DFT results

anti-CdI2-type Ti2O (space group P-3m1) (r2SCAN structure) was studied in LAK + Boltzmann transport with a constant mean free path (remark: the same calculation in r2SCAN missed its lab check; a component's sign depends on the scattering that is assumed), where its normal Hall coefficient at 295 K (low field along a, negative for n-type conduction) equals -3.86 ×10⁻¹⁰ m³/C, its ordinary Hall coefficient R0 in the low-field limit (T = 295 K, H ∥ c, negative for electrons) equals 0.266 ×10⁻¹⁰ m³/C and its direction-averaged ordinary low-field Hall coefficient RH at 295 K (negative for electrons) equals -2.48 ×10⁻¹⁰ m³/C. Ge (space group Fd-3m) (under a constant hydrostatic pressure of 4 GPa, in tension along [111], other stresses relaxed, stress and strain counted from the hydrostatic state) was studied in r2SCAN, where its d(Ge–Ge) (most elongated Ge–Ge bond, tensile strain ε = 12.5%) equals 2.643 Å, its d(Ge–Ge) (most elongated Ge–Ge bond, tensile strain ε = 15%) equals 2.700 Å, its d(Ge–Ge) (most elongated Ge–Ge bond, tensile strain ε = 17.5%) equals 2.756 Å, its d(Ge–Ge) (most elongated Ge–Ge bond, tensile strain ε = 20%) equals 2.820 Å, its d(Ge–Ge) (most elongated Ge–Ge bond, tensile strain ε = 22.5%) equals 2.887 Å and its d(Ge–Ge) (most elongated Ge–Ge bond, tensile strain ε = 25%) equals 2.949 Å. Within r²SCAN-D4//ωB97X-D3(BJ), the electron-induced dipolar dissociation of gaseous TaO(OH)₃ into O⁻ and Ta(OH)₃⁺ (remark: not checked against measurements) is found to have a 0 K thermochemical limit for the reaction of 12.95 eV. Within rev-vdW-DF2, the reaction CH3C(CH2)CH2* → tmm* + H* on Al-terminated RuAl(100) (tmm: trimethylenemethane) (remark: this method missed its lab check) is found to have a transition-state energy relative to the adsorbed reactant of 0.94 eV. Zr(As) in As₂Se₃ (space group No. 12) (4i lattice site, nearest-neighbour shell of 6 Se atoms, mean separation 2.68 Å) was studied in r²SCAN+rVV10 with HSE06 band edges (remark: less sure for a partly filled d or f shell; this method missed its lab check), where its (-/+) thermodynamic transition level above the valence band edge equals 0.80 eV and its (-/+) thermodynamic transition level below the conduction band edge equals 0.26 eV. Within harmonic transition-state theory on rev-vdW-DF2, the reaction NO* → N* + O* on Si-terminated ZrSi2(021) (axes c < a < b) (remark: this method missed its lab check on barriers; no saddle was found on the path) is found to have a log10(k_rev/s⁻¹) at 300 °C, per site at unit coverages of -16.7. Within HSE06-D3(BJ)//r²SCAN+rVV10, the reaction Ga(C2H5)2* → GaH(C2H5)* + C2H4(g) (β-hydride elimination; the group's β H atom goes to the Ga atom that bore the alkyl) at the two atoms of one dimer (Si-Ga(C2H5)2 and Si-H) on otherwise H-terminated Si(001)-(2×1) (slab area 2.36 nm² per cell) (remark: not checked against measurements) is found to have an energy of the separated products relative to the initial state of 1.56 eV. the reaction TiCpNCl* → TiCpCl* + N* on N/Ti-terminated TiN(100) was studied in harmonic transition-state theory on r²SCAN+rVV10//rev-vdW-DF2 (remark: the same calculation in rev-vdW-DF2 missed its lab check on barriers), where its lg(k_fwd/s⁻¹) at 200 °C equals -15.7, its lg(k_fwd/s⁻¹) at 300 °C equals -10.7, its lg(k_fwd/s⁻¹) at 400 °C equals -7.2 and its log10(k_rev/s⁻¹) at 300 °C, per site at unit coverages equals 11.1. the gas-phase dissociative electron attachment e⁻ + PMe2(OSiMe3) → PMe2⁻ + OSiMe3 was studied in PBE0-D3(BJ)//ωB97X-D3(BJ) (remark: not checked against measurements), where its 0 K thermochemical limit for the reaction equals 3.63 eV. Al at the Σ17 (530)[001] STGB in bcc Mo (1 solute atom per 0.87 nm²) was studied in RPBE (remark: the same calculation in r2SCAN missed its lab check), where its solute binding energy at the most stable site relative to a substitutional site in bulk Mo, negative if bound equals -0.13 eV. the gas-phase reaction LaCl2(OiPr) → LaCl2 + OiPr was studied in a collision-limit estimate on PBE0-D3(BJ) (remark: not checked against measurements), where its upper bound on log10(k∞/s⁻¹) at 200 °C equals -34.5, its upper bound on log10(k∞/s⁻¹) at 300 °C equals -25.2 and its upper bound on log10(k∞/s⁻¹) at 400 °C equals -18.6. Within B3LYP-D4/C-PCM, the second Si–N cleavage intermediate of Si(NH₂)₃-NHSi(NH₂)₃ (SiN_x cluster model) in aqueous medium with HF as the attacking reagent (3 further explicit waters, etchant at 1 mol/L, associative path; at this point: adduct) is found to have a Si–N distance to the leaving group of 1.868 Å, a d(Si–F) of the new bond of 1.716 Å and an angle between the newly bound group and the leaving group at the reaction center of 89 deg. Zn(C) in 3C-SiC (space group No. 216) (within the relaxation time approximation at 300 K, 1 × 10^20 defects per cm^3, each with charge +1 and 3 unpaired electrons, no scattering by free carriers) was studied in r²SCAN + T-matrix and Boltzmann transport (remark: this method missed its lab check on dopants that give free carriers; the defect's scattering is probably a little low; leaves out scattering by the defect's spin or reorientation; may not be converged in the phonon mesh), where its upper cutoff frequency for 50% of the cumulative phonon thermal conductivity equals 2.0 THz and its phonon mean free path ℓ at which the normalised accumulated κ is 50% equals 2500 nm. the gas-phase dissociative ionization e⁻ + SnMe3(NSi2H6) → SnMe3 + NSi2H6⁺ (rearranged) + 2 e⁻ was studied in ωB97M-V//ωB97X-D3(BJ) (remark: not checked against measurements), where its 0 K thermochemical limit for the reaction equals 9.51 eV. An In atom (bonded to 5 O; to 6 O without the defect; 2.49 Å from the defect) at an O vacancy holding two H (charge 0; as two H on metals; the missing O was bonded to 3 In and 1 Zn; nearest metals Zn at 2.1 Å, In at 2.2 Å, In at 2.3 Å, In at 2.5 Å and Zn at 3.1 Å) in amorphous In-Ga-Zn-O (In:Ga:Zn = 4:2:3) was studied in r2SCAN (remark: such values missed their lab check, which had only other elements; a learned potential made the glass), where its quadrupole coupling constant C_Q of ¹¹⁵In equals 350 MHz and its electric field gradient asymmetry parameter equals 0.71. Within ωB97M-V//ωB97X-D3(BJ), the gas-phase dissociation MoOCl(OiPr)⁺ → MoOCl⁺ + OiPr (remark: not checked against measurements) is found to have a dissociation energy D_0 of 4.37 eV. Mo(Ge) in rutile GeO₂ (most stable configuration of each charge state) was studied in HSE06 (remark: not checked against measurements), where its formation energy change ΔE_form at the VBM for defect charge +2 and a -1.5% hydrostatic change in cell volume equals 155 meV, its formation energy change ΔE_form at the VBM for defect charge +2 and a +1.5% hydrostatic change in cell volume equals -156 meV, its formation enthalpy change of the defect in charge state +2 with -2% equibiaxial strain in the (001) plane, Fermi energy at the valence-band edge equals 240 meV, its formation enthalpy change of the defect in charge state +2 with +2% equibiaxial strain in the (001) plane, Fermi energy at the valence-band edge equals -302 meV, its change in defect formation energy at -1% strain under uniaxial stress along [100], charge state +2, Fermi level at the VBM equals 22 meV and its change in defect formation energy at +1% strain under uniaxial stress along [100], charge state +2, Fermi level at the VBM equals -52 meV. a single Ni_Si defect 3.1 Å beneath the Si-terminated PtSi(011) surface (axis convention b < a < c, Ni relaxes away from the substitutional site) was studied in rev-vdW-DF2, where its Ni height above the topmost atoms of the clean surface equals -4.90 Å, its distance of Ni from the ideal lattice position equals 1.84 Å, its distance between Ni and the closest Si atom equals 2.22 Å, its distance between Ni and the closest Pt atom equals 2.50 Å, its atoms-in-molecules (AIM) charge of nickel equals -0.27 e and its largest host-lattice atomic displacement u_max equals 0.29 Å. Within HSE06, Si substituting for Hf in a Ti₃AlC(001)/monoclinic HfO₂(001)/Ti₃AlC(001) stack (at interface 1, 2.9 Å from the electrode's outer plane, bonded to 6 O, 7.5×10¹³ per cm²) (remark: one site in one model; run without spin; a hybrid's energy for a metal is a doubtful reference; not checked against measurements) is found to have a defect formation energy at the Fermi level of the electrode, relative to Si and hcp Hf of 2.92 eV. Within r²SCAN+rVV10//rev-vdW-DF2, the Cl-elimination step SiCl₃N(C(CH₃)(NCH₃))(CH₃)(ad) → SiCl₂N(C(CH₃)(NCH₃))(CH₃)(ad) + Cl(ad) on the Ni termination of δ-Ni₂Si(100) (axis convention b < a < c) (remark: the same calculation in rev-vdW-DF2 missed its lab check; DFT didn't follow the whole path) is found to have an energy of the activated complex relative to the reactant in the gas phase of -1.41 eV. Within harmonic transition-state theory on optB88-vdW//rev-vdW-DF2, SiHOC(CH₃)(CHC(CH₃)(O))* → SiOC(CH₃)(CHC(CH₃)(O))* + H* on Si-terminated NiSi₂(111) (remark: the same calculation in rev-vdW-DF2 missed its lab check on barriers) is found to have a lg(k_fwd/s⁻¹) at 200 °C of 7.0, a lg(k_fwd/s⁻¹) at 300 °C of 8.1, a lg(k_fwd/s⁻¹) at 400 °C of 8.9 and a log10(k_rev/s⁻¹) at 300 °C, per site at unit coverages of 9.0. (diethylamino)trimethylsilane adsorbed on amorphous Al₂O₃ film surface with an areal OH density of 7.2/nm² (cell footprint 1.11 nm², gas pressure set to 10 Pa) was studied in transition-state theory on optB88-vdW//r²SCAN+rVV10 (remark: not checked against measurements; one patch of a glass that a learned potential made; the slab has a lower form), where its log10 of the equilibrium site occupancy (fraction of sites) by the intact molecule at 250 °C, neglecting reactions equals -3.3. Within PBE0-D3(BJ)//ωB97X-D3(BJ), the gas-phase ion-pair formation e⁻ + BMe2(OH2) → BMe2⁻ + H2O⁺ + e⁻ (remark: not checked against measurements) is found to have a 0 K thermochemical limit for the reaction of 12.74 eV. oxidative attack by aqueous peroxyacetic acid on the Ge–H bond of the Ge model cluster GeH₂(GeH₃)-H (extra explicit H2O: 3, etchant: 1 mol/L, mechanism: one-step oxidation) was studied in ωB97M-V/SMD//B3LYP-D4 (remark: this method missed its lab check; probably too high, as this functional overestimates saddles with a long O-O bond), where its electronic energy of the transition state relative to the separated reactants (Ge-O forms, H-O forms, Ge-H breaks, O-O breaks and 2 H transfers) equals 88.4 kJ/mol. anatase TiO2 with 2 Er for Ti and 1 O vacancy in 8 formula units (lowest arrangement found, stress-free, space group P1) was studied in r²SCAN+rVV10 (remark: not checked against measurements; the anatase cell is probably only metastable; the anatase cell is partly reconstructed), where its ⟨Ti–X⟩ bond length equals 1.900 Å, its minimum first-shell bond length R_min of Ti equals 1.729 Å, its CN_eff(Ti) equals 4.9, its max. Ti displacement from ideal site equals 0.71 Å, its ⟨Er–X⟩ bond length equals 2.236 Å and its minimum first-shell bond length R_min of Er equals 2.114 Å. Within HSE06, N on O's site in HfZrO4 (space group Pc) (polar orthorhombic phase, Hf and Zr in alternate (001) planes, charge 0, spin 1/2, on the O site with 2 Hf and 1 Zr at a mean 2.11 Å, about C1 symmetry, nucleus: O with 2 Hf at 2.13 to 2.26 Å and 2 Zr at 2.13 to 2.28 Å, 2.84 Å from the atom with the most spin) (remark: this charge is never the stable one) is found to have an atomic p spin population ρp (PAW sphere) of 0.018 electrons. a two-atom system of uncharged Mn and W in free space (spin treatment: unrestricted, state: lowest found) was studied in scalar-relativistic MP2 (remark: unlike r2SCAN's), where its Nα − Nβ at R = 0.7 Å equals 1. Within ωB97X-D3(BJ), gaseous AlMe2(OiPr) (name: isopropoxodimethylaluminium (DMAI)) is found to have a vibrational zero-point energy of 4.636 eV. Bi(In) in cubic In₂O₃ (In site, CN = 6 (O), d_avg = 2.19 Å, M = 1 μB (q = +1), 0 μB (q = 0)) was studied in HSE06, where its total mass-weighted distortion ΔQ (+1/0) equals 1.41 amu^½ Å and its largest atom displacement on changing charge state, +1/0 equals 0.11 Å. the gas-phase ion-pair formation e⁻ + SnCl3(NEt2) → SnCl3⁻ + NEt2⁺ (rearranged) + e⁻ was studied in ωB97M-V//ωB97X-D3(BJ) (remark: not checked against measurements), where its 0 K thermochemical limit for the reaction equals 3.54 eV. Within LAK, La₂Te₅ (space group No. 63) (r2SCAN-relaxed structure, a < c < b) (remark: without dispersion, so weakly bound layers or chains may lie too far apart) is found to have a specific Sharvin conductance, (001) plane of 0.412 ×10¹⁵ S/m², a specific Sharvin conductance, (100) plane of 0.412 ×10¹⁵ S/m², a specific Sharvin conductance, (010) plane of 0.00223 ×10¹⁵ S/m², a specific Sharvin conductance, (110) plane of 0.410 ×10¹⁵ S/m², a specific Sharvin conductance, (101) plane of 0.341 ×10¹⁵ S/m² and a specific Sharvin conductance, (011) plane of 0.410 ×10¹⁵ S/m². Within scalar-relativistic r²SCAN, a two-atom system of uncharged Ge and Os in free space (lowest electronic state found, relative to the separated-atom limit) (remark: not checked against measurements) is found to have an E_int at R = 0.35 Å of 8385.9 eV, an E_int at R = 0.4 Å of 5707.0 eV, an E_int at R = 0.45 Å of 4017.8 eV, an E_int at R = 0.5 Å of 2885.4 eV, an E_int at R = 0.6 Å of 1508.9 eV and an E_int at R = 0.7 Å of 827.6 eV.